{"formula": "gas-phase dissociative electron attachment e⁻ + SiH(OMe) → SiH + OCH3⁻", "xc": "PBE0-D3(BJ)//ωB97X-D3(BJ)", "remark": "not checked against measurements", "0 K thermochemical threshold energy [eV]": 3.04}
{"formula": "gas-phase dissociative electron attachment e⁻ + ReO2Me → Re(O)Me + O⁻", "xc": "B2GP-PLYP-D3(BJ)//ωB97X-D3(BJ)", "remark": "not checked against measurements", "0 K thermochemical threshold energy [eV]": 5.68}